First-principles data

r2SCAN+U gives NaNi2TeO6 (space group C2221) a mass per unit volume of 4.63 g cm⁻³ and a decomposition energy (negative if stable) of 37 meV/atom. DFT-HSE06 predicts that Rb2NdScSe4 (space group R3m, No. 160) (remark: 4f levels left out) has a calculated smallest valence-to-conduction band separation at the same k-point of 3.06 eV. r2SCANh gives BC2N (space group R3m, No. 160) a mean atomic volume of 6 Å3/atom. r2SCAN+U predicts that Tl7Mn2F11 (space group Pmm2) has a mass per unit volume of 7.90 g cm⁻³ and a decomposition energy (negative if stable) of 13 meV/atom. DFT-r2SCAN predicts that ZrMn6Ga6 (space group Amm2) has a mean atomic volume of 15 Å3/atom. a learned potential, harmonic, on a structure that the potential relaxed and DFT didn't predicts that PbMn2O3(CO3) (space group P1) has a MLIP-predicted lowest ω_opt(Γ) (< 0 if imaginary) of 41 1/cm, a highest Γ-point phonon frequency without LO-TO splitting (machine-learning potential) of 1481 1/cm, a minimum phonon frequency over cell-doubling q-points with a machine-learned interatomic potential (negative values denote imaginary frequencies) of 21 1/cm, an imaginary soft-mode frequency from an ML potential (most negative value, 0 if none) of 0 1/cm, a phonon ω_max (MLIP) of 1561 1/cm and a MLIP-predicted mean phonon wavenumber of 435 1/cm. r2SCAN+D4 gives IrSeI (space group C2/m) a magnetic moment per atom of 0.0 μB/atom. DFT-PBE predicts that SrRuP (space group P213, No. 198) has a heat of formation of -0.7 eV per atom.